Computed values

reaction Ru(dmbd)(CO)3(g) + 3 O2(g) → Ru(s) + 9 CO(g) + 5 H2(g), dmbd: 2,3-dimethylbutadiene by ωB97M(2) with measured sublimation enthalpies (remark: the same calculation in ωB97M-V missed its lab check) => enthalpy of reaction at 298 K -4.73 eV
reaction Mo((CH3)3CN)2(N(CH3)2)2(g) + 4 O3(g) → Mo(s) + 12 CO(g) + 15 H2(g) + 2 N2(g) by ωB97M(2) with measured sublimation enthalpies (remark: the same calculation in ωB97M-V missed its lab check) => enthalpy of reaction at 298 K -19.15 eV